compound	space group	case	method	remark	result	experimental value
tetragonal Bi$_2$NbO$_8$V(100) surface	#119	3.7 Å film	PBEsol	-	VBM depth below vacuum 7.3 eV	-
rhombohedral Al$_4$As$_4$GaSb(11$\bar{2}$0) surface	#160	8.2 Å film	PBE	-	VBM depth below vacuum 5.1 eV	-
rhombohedral AlAs$_5$Ga$_2$In$_2$	#160	neutral In-on-As antisite (next to 1 Al and 3 In), 40-atom cell	PBEsol	-	mean radial displacement of the defect's first coordination shell (positive outward) 0.135 Å; maximum host-atom displacement Δr$_{max}$ 0.294 Å	-
orthorhombic MoSi$_6$W$_2$(001) surface	#21	19.8 Å film	PBEsol	-	avg. NN distance r$_{NN}$ 2.517 Å; extent of the slab's atomic coordinates along the surface normal 17.70 Å; separation of the closest pair of atoms 2.429 Å	-
hexagonal C$_2$SiTi	#186	Sb dopant on a Si site, 12.5% Sb	PW91	-	calculated widest band gap in the vicinity of the Fermi level 1.007 eV; calculated E$_{gap}$ (HOMO-LUMO) 0.000 eV	-
B2 ScAg	Pm-3m	(110) surface, 9.7 Å film	LDA	-	density of electronic states g(E) within roughly 0.2 eV on either side of the Fermi level 1.107 states/eV per atom	-
CoSbO4	I-4m2	(100) surface, 5.9 Å film	MACE-MPA-0 (machine-learned potential)	-	surface energy 0.7 J m-2	-
tetragonal KLaO$_6$Ti$_2$	#123	neutral Ti-site vacancy, 40-atom cell, from the pure elements	LDA	-	formation enthalpy 15.8 eV	-
monoclinic GeN$_2$OSi	#9	-	r2SCAN	-	ΔH$_{mix}$ relative to Ge$_2$N$_2$O (Imm2) and Si$_2$N$_2$O (Imm2) 5.316 meV atom⁻¹	-
trigonal AlGaN$_2$	#156	-	HSEsol	-	calculated widest band gap in the vicinity of the Fermi level 3.872 eV; calculated E$_{gap}$ (HOMO-LUMO) 3.872 eV	-
alpha-Ti	P63/mmc	neutral O interstitial, 36-atom cell	PBE	-	maximum host-atom displacement Δr$_{max}$ 0.041 Å	-
monoclinic Ca$_2$Ge$_3$H$_2$Zn	#6	Sr dopant on a Ca site (site 1 of 2), 1 in 8	PBE	-	ΔE$_{sub}$ -0.1 eV	-
trigonal As$_5$In$_6$Sb	#156	Ge dopant on an As site (site 1 of 5), 1 in 15	r2SCAN	-	ΔE$_{sub}$ 1.3 eV	-
alpha-Cr(111) surface	-	7.3 Å film	AM05	-	electron work function 3.9 eV	Cr (Im-3m): work function 4.5 eV (in vacuum)
orthorhombic MoSe$_4$W	#51	freestanding sheet, 1 layer	HSE06@PBE	-	VBM depth below vacuum 5.3 eV	-
tetragonal CuLiS	#131	-	PET-OMat-S (machine-learned potential)	-	C$_{44}$ 38.35 GPa	-
monoclinic Cd$_2$MgS$_4$Zn(010) surface	#8	8.0 Å film	PBEsol	-	conduction band minimum below the vacuum level 3.9 eV	-
Si3Ge3N8	Cc	Se substituting for N (site 4 of 8), 1 in 16	rev-vdW-DF2	doubtful: it includes the strain energy of another functional's geometry	ΔE$_{sub}$ 5.9 eV	-
In4GaAs5	Imm2	-	PBE	-	G$_{Hill}$ 27.31 GPa; Young's modulus E in the Hill approximation 69.36 GPa; Poisson's ratio (Voigt–Reuss–Hill average) 0.270; empirically estimated Vickers hardness 4.124 GPa; longitudinal wave speed c$_L$ in a polycrystal 4.049 km/s; transverse wave speed c$_T$ in a polycrystalline solid 2.273 km/s	-
trigonal Al$_2$AsP	#156	neutral H interstitial defect, 48-atom cell	LDA	doubtful	total spin magnetic moment of the cell 0.108 μB; largest atomic spin magnetic moment 0.043 μB	-
KNaSe	F-43m	(110) surface, 10.3 Å film	HSE06@PBE	-	VBM depth below vacuum 4.5 eV	-
monoclinic AlN$_2$OTa	#9	-	MACE-MPA-0+D3(BJ) (machine-learned potential)	doubtful: it relaxed to a cell whose proportions differ from the given one's by over 8%	mean atomic volume 16 Å³/atom	-
Si2CGe	P3m1	neutral Si-on-C antisite, under +2% of biaxial strain in the (0001) plane (on the ordered crystal's own axes), 36-atom cell	GFN1-xTB (tight binding)	-	density of electronic states g(E) within roughly 0.4 eV on either side of the Fermi level 0.214 states/eV per atom	-
TaMoCN	P-6m2	(11-20) surface, 7.3 Å film	r2SCAN	-	density of electronic states g(E) within roughly 0.2 eV on either side of the Fermi level 0.462 states/eV per atom	-